{"formula": "NiCu2Al3", "sg": "Cmmm", "xc": "r2SCAN", "mean Bader charge (Ni) [e]": -2.08, "mean Bader charge (Cu) [e]": -1.13, "mean Bader charge (Al) [e]": 1.45}
{"formula": "Pr2O2S (praseodymium oxysulfide)", "sg": "P-3m1", "xc": "r2SCAN", "mean Bader charge (Pr) [e]": 2.12, "mean Bader charge (O) [e]": -1.41, "mean Bader charge (S) [e]": -1.41}